DFT results

When bis(ethylcyclopentadienyl)ruthenium adsorbed on a full inhibitor layer of bis(dimethylamino)dimethylsilane (bound by SiMe2(NMe2)2 + H* → SiC4H12N* + C2H7N; 0.7 per nm²) on methyl-terminated amorphous SiO2 with residual OH (2.8 Si-CH3 and 1.4 OH per nm²), a model of SiOCH (lateral cell area 1.45 nm², under 10 Pa of gas) is calculated with transition-state theory on ωB97M-V//r2SCAN+rVV10 (remark: not checked against measurements; one patch of a glass that a learned potential made; the slab may have a lower form; with estimated vibrations), the log10 of the equilibrium fractional coverage by the intact molecule at 250 °C, ignoring reactions is -6.7. When Mo(CO)6 adsorbed on a full inhibitor layer of 1,2,4-triazole (bound by triazole + NH2* → C2H2N3* + NH3; 3.4 per nm²) on amorphous Si3N4 with 4.3 NH2 and 4.3 NH per nm² (1.16 nm² cell, gas at 10 Pa) is calculated with transition-state theory on rev-vdW-DF2//r2SCAN+rVV10 (remark: not checked against measurements; one patch of a glass that a learned potential made; the slab has a lower form; with estimated vibrations), the log10 of the equilibrium fractional coverage by the intact molecule at 250 °C, ignoring reactions is -8.2. We ran transition-state theory on optB88-vdW//r2SCAN+rVV10 on H2 adsorbed on a full inhibitor layer of methanesulfonic acid (bound by MeSO3H → CH3SO3* + ½ H2; 6.1 per nm²) on W(110) (clean surface) (lateral cell area 1.48 nm², under 10 Pa of gas) (remark: r2SCAN+rVV10 missed its lab check on layers' densities and losses) and found that its log10 of the equilibrium fractional coverage by the intact molecule at 250 °C, ignoring reactions is -7.4. When (3-aminopropyl)triethoxysilane adsorbed on Ru(0001) (clean surface) (lateral cell area 1.01 nm², under 10 Pa of gas) is calculated with transition-state theory on optB88-vdW//r2SCAN+rVV10 (remark: not checked against measurements; crowded by its periodic images), the log10 of the equilibrium fractional coverage by the intact molecule at 250 °C, ignoring reactions is 0.0.